With GGA-PBEsol, we obtain for the (110) surface of Zr2RuZn (P4/mmm) (11.5 Å film) a γ_surf of 1.83 J/m2.
Calculations on the TaLaN₂O (010) surface (P2₁/m) (5.8 Å thick layer) with HSE06 hybrid DFT yield a γ_surf of 1.12 J/m2.
Calculations on the Al₃Fe₂ (001) surface (I4/mmm) (21.4 Å thick layer) with DFT-LDA (remark: doubtful: it includes the strain energy of another functional's geometry) yield a γ_surf of 1.28 J/m2.
Calculations on the (001) surface of MgCuP (P4/nmm) (12.2 Å film) with HSE06 hybrid DFT yield a γ_surf of 0.80 J/m2.
With GGA-PBEsol, we obtain for the Al₂Ga₃P₅ (100) surface (Imm2) (3.9 Å thick layer) a γ_surf of 0.76 J/m2.
With PET-OMat-S (machine-learned potential), we obtain for the (100) surface of schreibersite (NiFe₂P) (8.9 Å thick layer) a γ_surf of 2.05 J/m2.
With HSE06 hybrid DFT, we obtain for the (11-20) surface of CaYSeS (R3m) (4.0 Å film) (remark: doubtful: it includes the strain energy of another functional's geometry) a γ_surf of 0.89 J/m2.
Calculations on the VAgK₂S₄ (010) surface (Fddd) (16.1 Å thick layer) with PET-MAD-S 1.6+D3(BJ) (machine-learned potential) yield a γ_surf of 0.42 J/m2.